Simulation summary

With PBEsol ΔSCF on r2SCAN+rVV10 geometries, we obtain for a surface Ru atom (bonded to 9 Ru, and to F of the adsorbate; 1.2 Å below the adsorbate-free surface's top heavy atom) beside intact adsorbed CF2 on Ru(0001) slab with an ordered (2×2) overlayer of O adatoms in threefold hcp positions (¼ monolayer) (surface concentration Γ = 0.99 nm⁻²) (remark: its lab check passed, but had no case like this; at best metastable, as a reacted form is lower) a core-level Ru 3d5/2 binding energy (from the Fermi level, calibrated to one measured line) of 279.61 eV and a core-level Ru 3d5/2 binding-energy shift (relative to the substrate's own line) of -0.38 eV. Calculations on a Zn atom (neighbours O at 2.01, 2.07 and 2.21 Å; H at 1.63 and 1.79 Å; nearest metal Ga at 2.95 Å; 1.63 Å from the defect) at an O vacancy holding two H (charge 0; as two H on metals; the missing O was bonded to 2 Ga and 2 Zn; nearest metals Zn at 1.7 Å, Ga at 2.0 Å, Ga at 2.2 Å, Zn at 2.4 Å and Zn at 3.5 Å) in a-Ga-Zn-O (cation ratio Ga:Zn = 2:1) with r²SCAN (remark: not checked against measurements; a learned potential made the glass; with the core hole its sign may differ) yield an initial-state Zn 1s binding-energy shift (relative to its element's mean in the defect-free film) of 0.69 eV and an initial-state Zn 1s binding-energy shift (relative to the same atom without the defect) of 0.32 eV. With a mean-field microkinetic model on optB88-vdW//rev-vdW-DF2 (worse than guessing on published processes), we obtain for thermal ALD of CoSi2 on Co/Si-terminated CoSi2(110) from Co(iPr-amd)2, then SiH4, then H2 (doses: 10 Pa for 2 s then 100 Pa for 10 s then 100 Pa for 10 s, with 5 s purges, iPr-amd: N,N'-diisopropylacetamidinate) (remark: this model missed its lab check; the precursor already loosens a ligand as it lands; the model has no sink for the precursor's carbon, so any that stays limits growth; self-limited growth) a net Co growth per cycle (400 °C) of 1.3 atoms/nm² and a net Si growth per cycle (400 °C) of 2.7 atoms/nm². With HSE06 on r2SCAN+rVV10 geometries, we obtain for wurtzite Al0.75Sc0.25N with Mg on 8.33% of the cation sites and Zr on 8.33% of the cation sites (stress-free, one quasi-random Al28Sc12Zr4Mg4N48 cell, uniform polarization reversal through the layered hexagonal structure) (remark: not checked against measurements) a switching barrier of 51.9 meV per formula unit. Calculations on vacancy-mediated Ca diffusion in MoN in Pnma (on the Mo site, paired with a V_Mo, axes b < c < a) with r²SCAN (remark: this method missed its lab check; the perfect host can distort, which makes this less sure; a structure wasn't relaxed in its final electronic state) yield an activation energy of diffusion at a fixed vacancy concentration of 2.44 eV. Calculations on an interstitial Li atom in CdTe with DD-RSH-CAM (remark: a lower state may be missing; this method missed its lab check) yield a highest stable charge of 1 e and a lowest stable charge of 0.00 e. With r2SCAN molecular dynamics, we obtain for one impact of a neutral 5 eV H atom on Si<sub>3</sub>N<sub>4</sub> (amorphous, with F and NH, rearranged) (along the normal, straight-in line passing 1.77 Å from H (z = +0.7 Å) and 1.30 Å from N (z = 0), z from the top, slab at 0 K) (remark: not checked against measurements; the error in the total energy is over a tenth of the energy lost; one trajectory, not a mean; a learned potential made the glass) a kinetic energy of the reflected H of 4.30 eV and a share of its energy that the reflected H keeps of 86.1 %. Calculations on vacancy-mediated Ni diffusion in RuSi in Pm-3m (Ru-site substitutional–vacancy pair, vacancy also on the Ru site) with PBEsol on r2SCAN geometries (remark: not checked against measurements) yield a solute-vacancy binding energy (positive if they attract) of 0.28 eV.